Calculated properties

Calculations on the mean spectrum of 8 random O atoms in amorphous indium gallium oxide with an atomic In:Ga ratio of 1:5 (melt-quench model no. 4, without defects, 1 eV smearing, energy calibration from the experimental ZnO peak position) with LAK with a full core hole on r2SCAN geometries (remark: not checked against measurements; a learned potential made the glass) yield an O K-edge XAS peak cross-section (1st of 2 peaks) of 1.11 Mb and a σ_peak (O K-edge, 2nd of 2 peaks) of 0.74 Mb.
Calculations on a complex of Se substituting for P and an In vacancy in indium phosphide (charge -1, spin 1/2, about Cs symmetry, nucleus: P with 4 In at 2.56 to 2.58 Å, 4.06 Å from the atom with the most spin, mean of 2 alike) with r2SCAN on HSE06 geometries yield a ∫(ρ↑ − ρ↓) dV over the atom's Voronoi cell of 0.045 electrons.
Calculations on CH₃CHC adsorbed on the Rh (100) facet with rev-vdW-DF2 yield a net QTAIM charge on the adsorbate of -0.35 e, a ΔWF on adsorption, 1.16 nm² per adsorbate of -0.41 eV and a highest harmonic vibrational frequency of the adsorbate of 2999 cm^-1.
With HSE06 hybrid DFT, we obtain for C substituting for Bi in rhombohedral bismuth selenide (remark: this method missed its lab check) a max. stable charge state q of 1 e and a lowest stable charge state q of 0.00 e.
With r2SCAN meta-GGA, we obtain for an O atom (bonded to 3 In and 1 Ga; 3.21 Å from the defect) at an O vacancy (charge 0; the missing O was bonded to 3 In and 1 Zn; nearest metals In at 1.8 Å, Zn at 2.1 Å, In at 2.3 Å, In at 2.3 Å and Ga at 3.3 Å) in amorphous mixed oxide of indium, gallium and zinc in the atomic proportions 2:1:1 (remark: such values missed their lab check; a learned potential made the glass; the sign means little, as η is near 1) a NQCC C_Q for ¹⁷O of 1.45 MHz and an EFG asymmetry parameter η of 1.
Calculations on the cleavage of the Ti–O bond by aqueous F⁻ in the Ti(OH)₃-OTi(OH)₃ cluster model of TiO₂ (1 further explicit water, etchant at 1 M, pathway in which the metal is attacked first by the new group) with ωB97M-V/C-PCM//B3LYP-D4 (remark: this method missed its lab check; the change with temperature is unreliable; the metal has fewer neighbors than in many solids, so may react far more easily than its film; the metal may hold too few waters; with so few waters the barrier may be far off; ωB97M-V's barriers on metals are below measured ones; forms with a further bridge, which can be much lower, were left out) yield a per-bond log10 TST rate (rate in s⁻¹) for 1 M etchant at T = 80 °C of 7.0.
With DFT (PBEsol), we obtain for Co on Ta's site next to a vacancy of Ta in theta-TaN in P-6m2 (in the lowest form on its migration path) (remark: a rival form or path lies close; a doubtful electronic state; not checked against measurements) a relaxation volume of -6.8 Å³.
With HSE06 hybrid DFT, we obtain for an O vacancy holding one H in amorphous In-W oxide (In:W = 5:1) (site-averaged (3 sites), 3 In around each site) (remark: a learned potential made the glass; not checked against measurements; the RPA puts such levels lower in energy; single trapped electrons weren't searched, and may be lower in hybrids; some of its traps are shallow in r2SCAN, and may ionise in a larger cell) a (+1/-1) level's depth below the conduction band minimum of -0.52 eV and a CTL (+1/-1) depth from the CBM, including any downhill hop at each charge of -0.71 eV.
With RPBE//r2SCAN+rVV10, we obtain for the etch step (*Ge)(*Si)(*SiH)GeF + HF(g) + H2O(g) → (*Ge)(*Si)GeF2 + *SiH2 + H2O(g) (HF breaking the Ge-Si dimer bond, with H2O as the proton's relay) on H/Si₀.₅Ge₀.₅(100)-(2×1) at a coverage of one H on each dimer atom (initial d(Ge–F) = 1.77 Å, d(Ge–Si) = 2.40 and 2.46 Å, d(Ge–Ge) = 2.44 Å at the reacting Ge, cleaved bond 2.46 Å, cell area 1.22 nm²) (remark: not checked against measurements; one random arrangement of the alloy) an energy of co-adsorption of both molecules prior to reaction (exothermic negative) of -0.43 eV, a ΔE_rxn with reactants and products at infinite separation of -0.28 eV, an energy of reaction from infinitely separated reactants to surface-bound products prior to desorption of -0.23 eV and a desorption energy of the gas-phase product of -0.05 eV.
With HSE06 hybrid DFT, we obtain for N on O's site near the interface of SiO2 on Si(001) (1.3 Å into the amorphous SiO2 from interface 2, at a site bonded to 2 Si) (remark: one site in one model; includes a wider rearrangement of the stack; this method missed its lab check) an effective U for charge state 0 of 0.10 eV.
With RPBE on r2SCAN geometries, we obtain for the recoil ejection of F from the surface of rearranged form of fluorinated rutile TiO2(110), with terminal F and bridging F (PKA: outermost F with 1 F–Ti bond to the surface, direction: outward normal, cell: 1.15 nm², temperature: 0 K) (remark: not checked against measurements) a frozen-geometry removal energy E_rem of neutral F of 5.52 eV.
Calculations on the gas-phase formation of Ta(CH₃)₂Cl₃ and Si(CH₃)₄ from Ta(CH₃)₃Cl₂ and SiCl(CH₃)₃ via ligand exchange with transition-state theory with Eckart tunneling on PW6B95-D3(BJ)//ωB97X-D3(BJ) (remark: not checked against measurements) yield a log₁₀ of the rate coefficient in cm³ molecule⁻¹ s⁻¹ at 100 °C in the high-pressure limit of -38.2, a log₁₀ of the rate coefficient in cm³ molecule⁻¹ s⁻¹ at 200 °C in the high-pressure limit of -33.5, a log₁₀ of the rate coefficient in cm³ molecule⁻¹ s⁻¹ at 300 °C in the high-pressure limit of -30.4 and a log₁₀ of the rate coefficient in cm³ molecule⁻¹ s⁻¹ at 400 °C in the high-pressure limit of -28.2.
Calculations on a complex of Mo substituting for In and F at an interstitial site in bixbyite indium oxide (ground-state configuration in each charge state) with HSE06 hybrid DFT (remark: the supercell may bias an open shell's anisotropy; a charge isn't stable at this strain; not checked against measurements) yield a (+1/0) charge transition level above the VBM at +1.5% hydrostatic volume change of 2.552 eV and a charge transition level ε(+1/0) relative to the VBM at +2% biaxial strain in the (001) plane, most favorable defect orientation of 2.562 eV.
With rev-vdW-DF2, we obtain for the band of the Si-O stretch of O bonded to Ga and Si (mixed with the Si-O stretch of OH bonded to Si; one mode per cell) at the reacting site after the step O-Si(SiCl3)Cl2* + H2O → O-Si(SiCl3)Cl(OH)* + HCl (earlier: Si2Cl6 binds at O-H and loses Cl as HCl; SiCl3 = trichlorosilyl) on amorphous InGaZnO₄ with a surface OH density of 6.9 nm⁻² (cell area 1.2 nm²) (remark: not checked against measurements; one small patch, and a learned potential made the glass; the product may have lower forms) a per-cell infrared absorption intensity for light polarized normal to the surface of 46 km/mol.
Calculations on a complex of B substituting for Si and O substituting for N in β-silicon nitride (nitrogen site having 3 silicon neighbours, mean distance 1.74 Å, excess of spin-up over spin-down worth 1 μB at charge -1 and 0 μB at charge -2, charge -1 relaxed to a metastable form) with DD-r2SCAN (remark: one charge is never the lowest (negative U); the pair isn't bound at some charges; from an extrapolated curve; such barriers missed their lab check, and real ones can be far lower) yield a ΔEb for hole capture, q = -2 (classical, from potential energy curves along the configuration coordinate) of 1.88 eV.
Calculations on gaseous Fe(OAc)2 (name: bis(acetato)iron) with G0W0@ωB97X-D3(BJ)//ωB97X-D3(BJ) (remark: not checked against measurements) yield a negative of the energy of occupied level 19 relative to vacuum, counted from the highest, degenerate levels grouped of 16.4 eV, a negative of the energy of occupied level 20 relative to vacuum, counted from the highest, degenerate levels grouped of 16.8 eV, a negative of the energy of occupied level 21 relative to vacuum, counted from the highest, degenerate levels grouped of 18.6 eV, a negative of the energy of occupied level 22 relative to vacuum, counted from the highest, degenerate levels grouped of 24.4 eV, a negative of the energy of occupied level 23 relative to vacuum, counted from the highest, degenerate levels grouped of 30.3 eV and a negative of the energy of occupied level 24 relative to vacuum, counted from the highest, degenerate levels grouped of 33.4 eV.
With HSE06 hybrid DFT, we obtain for C on O's site next to a vacancy of O in alpha-Al2O3 in R-3c (net spin 0 μB at charge +2 and 1 μB at charge +1, in a metastable form at charge +1) (remark: it has rearranged away from the named sites) a generalized coordinate change ΔQ, charge states +2/+1 of 3.15 amu^½ Å and a largest atom displacement on changing charge state, +2/+1 of 0.58 Å.
With transition-state theory on r2SCAN+rVV10, we obtain for the reaction Si-O + HBr → Si-Br + H-O of one molecule with one Si-O bond in bond-switching model of amorphous SiO₂ at normal density (single 1.62 Å bond picked for low TS energy, attacked Si 4-fold coordinated by O, leaving O 2-fold coordinated by Si, bond angle at that O 122°) (remark: not checked against measurements; the glass is a bond-switching model; may be several orders of magnitude too high; rough, as the saddle's unstable mode wasn't resolved; the attacked bond doesn't fully break; no tunnelling or back reaction) a base-10 logarithm of the unimolecular rate constant in s⁻¹ for reaction of the pre-reactive complex at 25 °C of 5.0 and a log10(r/s⁻¹) for the per-bond rate r at 25 °C and an equilibrium gas pressure of 1 bar of -5.6.
Calculations on Pca2₁ ZrO₂ with 3.12% Al on cation sites and 1.56% H on anion sites (σ = 0, Zr₃₁AlO₆₃H SQS (one configuration), homogeneous P reversal through P4_2/nmc) with r2SCAN+rVV10 yield a mean displacement of the anion sublattice relative to the cation sublattice of 0.545 Å and an average dynamical charge per anion along the switching path of -1.96 e.
With r2SCAN + harmonic transition-state theory, we obtain for He diffusing interstitially in titanium aluminide in P4/mmm, no. 123 (∥ [001], fastest axis) (remark: not checked against measurements; run without spin, though r2SCAN would give the crystal moments; most of the impurity would be trapped at vacancies, so a measured diffusivity would be lower) a log10 of the diffusion coefficient in m²/s at 100 °C of -9.7, a log10 of the diffusion coefficient in m²/s at 400 °C of -8.2, a log10 of the diffusion coefficient in m²/s at 800 °C of -7.5, a diffusion activation energy Q (from the slope of the Arrhenius plot at 400 °C) of 0.24 eV and a log₁₀[D₀/(m² s⁻¹)] at 400 °C of -6.4.
With r2SCAN meta-GGA, we obtain for Al on the Ni site at the Pnma NiSi(010)/Ta-terminated WC-type TaN(0001) coincidence interface (ground-state solute site, one solute per 1.42 nm² of interface, lattice-matched at 5:19 surface cells with a 7.4° twist, TaN strained by 3.5% and -3%) (remark: an idealized interface, with no sites tried inside the TaN) a nearest Ni neighbour distance from the Al solute of 2.35 Å, a nearest Si neighbour distance from the Al solute of 2.55 Å, a nearest Ta neighbour distance from the Al solute of 2.79 Å, an Al solute charge from Bader analysis of 1.57 e and a Voronoi volume of the Al solute of 14.4 Å³.
Calculations on an H atom (neighbours Zn at 1.67 Å (which has 3 O), In at 1.87 Å (5 O); nearest O at 2.31 and 2.60 Å) at an O vacancy with one H 4.0 Å away (charge -1; as H on metal; the missing O was bonded to 2 In and 2 Zn; the metals nearest to the vacant site are In at 1.3 Å, In at 1.7 Å, In at 2.8 Å, Zn at 3.8 Å and Ga at 3.8 Å) in amorphous mixed oxide of indium, gallium and zinc in the atomic proportions 3:1:2 with LAK on r2SCAN geometries (remark: such values missed their lab check, which had only other elements; a learned potential made the glass; metals trap two of the electrons, and in HSE06 such forms are almost never as stable as charge +1) yield a ²H NMR quadrupolar coupling parameter C_Q of 0.077 MHz and an EFG asymmetry parameter η of 0.16.
Calculations on an O atom (bonded to 3 Ga; 3.94 Å from the defect) at interstitial H (charge -1; as a hydroxyl; nearest metals Zn at 2.5 Å, Ga at 2.5 Å, Zn at 2.6 Å, Ga at 2.8 Å and Ga at 3.0 Å) in amorphous Ga-Zn oxide (Ga:Zn = 5:1) with LAK on r2SCAN geometries (remark: such values missed their lab check; a learned potential made the glass; metals trap two of the electrons) yield a NQCC C_Q for ¹⁷O of 6.04 MHz.
With r2SCAN on HSE06 geometries, we obtain for a complex of N substituting for O and Si substituting for Hf in ordered Hf₀.₅Zr₀.₅O₂ in Pc, no. 7 (polar orthorhombic phase, Hf and Zr in alternate (001) planes, charge +2, spin 1/2, on the O site with 2 Hf and 2 Zr at a mean 2.19 Å, about C1 symmetry, nucleus: Hf with 7 O at 2.09 to 2.24 Å, 3.5 Å from the atom with the most spin) (remark: the isotropic part lacks core polarization) a ¹⁷⁷Hf isotropic hyperfine parameter a_iso of -5.12 MHz and a ¹⁷⁷Hf dipolar HFC A_dip (A∥ = A_iso + 2A_dip) of -0.32 MHz.